Simulation summary

Sr4O2IBr3 (space group Cm) by DFT-LDA (remark: doubtful: it includes the strain energy of another functional's geometry) => formation energy referenced to the Ibam phases of Sr2OI2 and Sr2OBr2 7.845 meV/atom